{"compound": "TiMoN2", "space_group": "#123", "method": "r²SCAN", "computed band gap [eV]": 0.00}
{"compound": "InGa3As4", "space_group": "P-43m", "system": "In vacancy", "method": "the study of a defect in DD-RSH-CAM (with r2SCAN+rVV10's lattice and size correction)", "defect's donor level by DD-RSH-CAM, below the conduction-band bottom [eV]": 0.66, "defect's acceptor level by DD-RSH-CAM, above the valence-band top [eV]": 0.48, "defect's deepest level by DD-RSH-CAM, from the nearer band edge [eV]": 0.53}